Simulation summary

When the reaction Ru(tmm)(CO)3 → Ru(CO)3* + tmm* (Ru(tmm)(CO)3 = tricarbonyl(trimethylenemethane)ruthenium) at a full inhibitor layer of 1,3-diisopropylimidazol-2-ylidene (bound by IiPr → IiPr*; 1.3 per nm²) on pristine Cu(111) (1.48 nm² cell, gas at 10 Pa) is calculated with transition-state theory on optB88-vdW//r2SCAN+rVV10 (remark: not checked against measurements; from a constrained structure, not a true saddle; the top may be a constrained point on the way into the layer; with estimated vibrations), the Arrhenius activation energy of the reaction from the adsorbed state (250 °C) is 1.51 eV, the log10 of the rate constant of the reaction from the adsorbed state in s⁻¹ (250 °C) is -2.5, the log10 of the reverse rate constant in s⁻¹ (250 °C) is 0.9 and the log10 of the reaction probability per collision (250 °C) is -15.8.
We ran r2SCAN+rVV10 on a full inhibitor layer of butanethiol (bound by BuSH → C4H9S* + ½ H2) on Ru(0001), with a full layer of H in fcc hollows (1.57 nm² cell, 4.4 molecules per nm²) (remark: some protons have moved; the full layer is unfavourable at 200 °C and 100 Pa; this layer may not form) and found that its fraction of the surface covered by the molecules' van der Waals spheres is 0.93, its diameter of the widest opening is 1.8 Å and its mean height of the molecules' top atoms above the surface is 7.2 Å.